Simulation summary

* tetragonal Li4Rh2AlGa (space group P-4m2, #115): PET-OMAD-S (machine-learned potential) alloy formation enthalpy from the F-43m parent compounds Li2RhGa and Li2RhAl -1.359 meV atom⁻¹